{"formula": "SrTeO3", "sg": "P21/m, no. 11", "xc": "r2SCAN meta-GGA", "net magnetic moment [μB per atom]": 0.00}
{"formula": "Ba6InN2", "sg": "P-6m2, no. 187", "xc": "r2SCAN meta-GGA", "net magnetic moment [μB per atom]": 0.00}
{"formula": "Pb3MgO4", "sg": "P63/m", "xc": "r2SCAN meta-GGA", "net magnetic moment [μB per atom]": 0.00}
{"formula": "Ba3Ag2Ge2Te", "sg": "R-3m, no. 166", "xc": "DFT (PBEsol)", "net magnetic moment [μB per atom]": 0.00}